| formula | symmetry | functional | bulk modulus [GPa] |
|---|---|---|---|
| Y4CoSe2S | P2/m | DFT (r2SCAN) | 74 |